DFT-r2SCAN run on Sc2Zr6SO (space group Fm-3m) finished: volume = 21.0 Å³/atom
DFT-HSE06 run on BaAl2SnO6 (space group R-3) finished: calculated band gap = 5.30 eV
DFT-PBEsol run on Ta5VPt2 (space group P-4m2) finished: formation energy = -0.41 eV/atom
GFN1-xTB (tight binding) run on TiPt8 (space group I4/mmm), uniaxial ε_[110] = -3%, ε⊥ = 0 finished: energy relative to the unstrained cell = 9.824 meV/atom, uniaxial stress, positive in tension = -7.074 GPa